amorphous multicomponent oxide with In, Ga and Zn cations in a mole ratio of 10:1:1, hydroxyl's O at interstitial H (charge -1; with two electrons trapped on metals) by r²SCAN (remark: such values missed their lab check; a learned potential made the glass; most sites may ionize in a larger cell; some sites aren't minima in HSE06; most sites include a lasting rearrangement of the glass; most sites are probably less stable than at charge +1) -> size of the quadrupole coupling C_Q of ¹⁷O (mean over the 8 sites where it's bonded to 2 In and 1 Zn) 5.46 MHz, size of the quadrupole coupling C_Q of ¹⁷O (mean over the 10 sites where it's bonded to 3 In) 5.41 MHz
H_i near Al2O3/As-terminated GaAs(001), 8.8 Å into the GaAs from interface 1, the upper As-terminated (001) face of GaAs against Al2O3, bonded to 1 As + 1 Ga at charge +1, bonded to 1 Ga at charge -1 by TASK (remark: one site in one model; shallow levels aren't counted) -> stable charge with the Fermi level at the VBM of GaAs 1 e, stable charge with the Fermi level at the CBM of GaAs -1 e